1. h-BN (space group P63/mmc), V_B–Be_B complex, at the measured lattice, charge -1, spin 1/2, about C1 symmetry, nucleus: Be with 3 N at 1.58 to 1.75 Å, part of the defect, 2.77 Å from the atom with the most spin: DFT-HSE06 principal ⁹Be hyperfine value (smallest in size) 0.34 MHz, principal ⁹Be hyperfine value (middle in size) 0.75 MHz, principal ⁹Be hyperfine value (largest in size) -0.83 MHz